First-principles data

* gaseous V(NH2)4, name: tetraamidovanadium: binary-encounter-Bethe (BEB) theory on Hartree-Fock orbitals with an ωB97M-V threshold (remark: not checked against measurements; its ionization threshold is unsure; Hartree-Fock's electronic state may differ from DFT's) rate coefficient for ionization by electron impact (Maxwell–Boltzmann distribution, k_BT_e = 2 eV) 6.4e-16 m³/s, rate coefficient for ionization by electron impact (Maxwell–Boltzmann distribution, k_BT_e = 3 eV) 3.9e-15 m³/s, rate coefficient for ionization by electron impact (Maxwell–Boltzmann distribution, k_BT_e = 5 eV) 2.1e-14 m³/s, rate coefficient for ionization by electron impact (Maxwell–Boltzmann distribution, k_BT_e = 10 eV) 1e-13 m³/s
* gaseous SiMe3Et, name: ethyltrimethylsilane: binary-encounter-Bethe (BEB) theory on Hartree-Fock orbitals with an ωB97M-V threshold (remark: not checked against measurements) rate coefficient for ionization by electron impact (Maxwell–Boltzmann distribution, k_BT_e = 2 eV) 2.9e-16 m³/s, rate coefficient for ionization by electron impact (Maxwell–Boltzmann distribution, k_BT_e = 3 eV) 2.7e-15 m³/s, rate coefficient for ionization by electron impact (Maxwell–Boltzmann distribution, k_BT_e = 5 eV) 2e-14 m³/s, rate coefficient for ionization by electron impact (Maxwell–Boltzmann distribution, k_BT_e = 10 eV) 1.2e-13 m³/s
* gaseous GaO, name: gallium monoxide: binary-encounter-Bethe (BEB) theory on Hartree-Fock orbitals with an ωB97M-V threshold (remark: not checked against measurements) rate coefficient for ionization by electron impact (Maxwell–Boltzmann distribution, k_BT_e = 2 eV) 1.3e-16 m³/s, rate coefficient for ionization by electron impact (Maxwell–Boltzmann distribution, k_BT_e = 3 eV) 9.9e-16 m³/s, rate coefficient for ionization by electron impact (Maxwell–Boltzmann distribution, k_BT_e = 5 eV) 5.9e-15 m³/s, rate coefficient for ionization by electron impact (Maxwell–Boltzmann distribution, k_BT_e = 10 eV) 2.9e-14 m³/s
* gaseous PFCl2, name: dichlorofluorophosphine: binary-encounter-Bethe (BEB) theory on Hartree-Fock orbitals with an ωB97M-V threshold (remark: not checked against measurements) rate coefficient for ionization by electron impact (Maxwell–Boltzmann distribution, k_BT_e = 2 eV) 1.3e-16 m³/s, rate coefficient for ionization by electron impact (Maxwell–Boltzmann distribution, k_BT_e = 3 eV) 1.3e-15 m³/s, rate coefficient for ionization by electron impact (Maxwell–Boltzmann distribution, k_BT_e = 5 eV) 1e-14 m³/s, rate coefficient for ionization by electron impact (Maxwell–Boltzmann distribution, k_BT_e = 10 eV) 5.9e-14 m³/s
* gaseous ZnCl(NH2), name: amidochlorozinc: binary-encounter-Bethe (BEB) theory on Hartree-Fock orbitals with an ωB97M-V threshold (remark: not checked against measurements) rate coefficient for ionization by electron impact (Maxwell–Boltzmann distribution, k_BT_e = 2 eV) 1.9e-16 m³/s, rate coefficient for ionization by electron impact (Maxwell–Boltzmann distribution, k_BT_e = 3 eV) 1.7e-15 m³/s, rate coefficient for ionization by electron impact (Maxwell–Boltzmann distribution, k_BT_e = 5 eV) 1.1e-14 m³/s, rate coefficient for ionization by electron impact (Maxwell–Boltzmann distribution, k_BT_e = 10 eV) 5.7e-14 m³/s
* gaseous AlBr2I, name: dibromoiodoaluminium: binary-encounter-Bethe (BEB) theory on Hartree-Fock orbitals with an ωB97M-V threshold (remark: not checked against measurements) rate coefficient for ionization by electron impact (Maxwell–Boltzmann distribution, k_BT_e = 2 eV) 4.7e-16 m³/s, rate coefficient for ionization by electron impact (Maxwell–Boltzmann distribution, k_BT_e = 3 eV) 4e-15 m³/s, rate coefficient for ionization by electron impact (Maxwell–Boltzmann distribution, k_BT_e = 5 eV) 2.6e-14 m³/s, rate coefficient for ionization by electron impact (Maxwell–Boltzmann distribution, k_BT_e = 10 eV) 1.2e-13 m³/s
* gaseous RhF2(NH2), name: amidodifluororhodium: binary-encounter-Bethe (BEB) theory on Hartree-Fock orbitals with an ωB97M-V threshold (remark: not checked against measurements; Hartree-Fock's electronic state may differ from DFT's; a ground state's spin is unsure) rate coefficient for ionization by electron impact (Maxwell–Boltzmann distribution, k_BT_e = 2 eV) 8e-17 m³/s, rate coefficient for ionization by electron impact (Maxwell–Boltzmann distribution, k_BT_e = 3 eV) 8.5e-16 m³/s, rate coefficient for ionization by electron impact (Maxwell–Boltzmann distribution, k_BT_e = 5 eV) 7.1e-15 m³/s, rate coefficient for ionization by electron impact (Maxwell–Boltzmann distribution, k_BT_e = 10 eV) 4.6e-14 m³/s
* gaseous IrOCl, name: chlorooxoiridium: binary-encounter-Bethe (BEB) theory on Hartree-Fock orbitals with an ωB97M-V threshold (remark: not checked against measurements; Hartree-Fock's electronic state may differ from DFT's) rate coefficient for ionization by electron impact (Maxwell–Boltzmann distribution, k_BT_e = 2 eV) 1.4e-16 m³/s, rate coefficient for ionization by electron impact (Maxwell–Boltzmann distribution, k_BT_e = 3 eV) 1.3e-15 m³/s, rate coefficient for ionization by electron impact (Maxwell–Boltzmann distribution, k_BT_e = 5 eV) 9.6e-15 m³/s, rate coefficient for ionization by electron impact (Maxwell–Boltzmann distribution, k_BT_e = 10 eV) 5.5e-14 m³/s
* gaseous Pb(OH)3, name: trihydroxolead: binary-encounter-Bethe (BEB) theory on Hartree-Fock orbitals with an ωB97M-V threshold (remark: not checked against measurements; too low, as an outer core shell is left out) rate coefficient for ionization by electron impact (Maxwell–Boltzmann distribution, k_BT_e = 2 eV) 1.3e-16 m³/s, rate coefficient for ionization by electron impact (Maxwell–Boltzmann distribution, k_BT_e = 3 eV) 1.2e-15 m³/s, rate coefficient for ionization by electron impact (Maxwell–Boltzmann distribution, k_BT_e = 5 eV) 8.8e-15 m³/s, rate coefficient for ionization by electron impact (Maxwell–Boltzmann distribution, k_BT_e = 10 eV) 5.1e-14 m³/s
* gaseous AlH(OH)2, name: hydridodihydroxoaluminium: binary-encounter-Bethe (BEB) theory on Hartree-Fock orbitals with an ωB97M-V threshold (remark: not checked against measurements) rate coefficient for ionization by electron impact (Maxwell–Boltzmann distribution, k_BT_e = 2 eV) 7.2e-17 m³/s, rate coefficient for ionization by electron impact (Maxwell–Boltzmann distribution, k_BT_e = 3 eV) 7.9e-16 m³/s, rate coefficient for ionization by electron impact (Maxwell–Boltzmann distribution, k_BT_e = 5 eV) 6.4e-15 m³/s, rate coefficient for ionization by electron impact (Maxwell–Boltzmann distribution, k_BT_e = 10 eV) 3.9e-14 m³/s
* gaseous ZnEt(nBu), name: butyl(ethyl)zinc: binary-encounter-Bethe (BEB) theory on Hartree-Fock orbitals with an ωB97M-V threshold (remark: not checked against measurements) rate coefficient for ionization by electron impact (Maxwell–Boltzmann distribution, k_BT_e = 2 eV) 4.9e-16 m³/s, rate coefficient for ionization by electron impact (Maxwell–Boltzmann distribution, k_BT_e = 3 eV) 3.8e-15 m³/s, rate coefficient for ionization by electron impact (Maxwell–Boltzmann distribution, k_BT_e = 5 eV) 2.4e-14 m³/s, rate coefficient for ionization by electron impact (Maxwell–Boltzmann distribution, k_BT_e = 10 eV) 1.3e-13 m³/s
* gaseous SnH3(NCO), name: trihydrido(isocyanato)tin: binary-encounter-Bethe (BEB) theory on Hartree-Fock orbitals with an ωB97M-V threshold (remark: not checked against measurements) rate coefficient for ionization by electron impact (Maxwell–Boltzmann distribution, k_BT_e = 2 eV) 1.4e-16 m³/s, rate coefficient for ionization by electron impact (Maxwell–Boltzmann distribution, k_BT_e = 3 eV) 1.3e-15 m³/s, rate coefficient for ionization by electron impact (Maxwell–Boltzmann distribution, k_BT_e = 5 eV) 9.8e-15 m³/s, rate coefficient for ionization by electron impact (Maxwell–Boltzmann distribution, k_BT_e = 10 eV) 5.6e-14 m³/s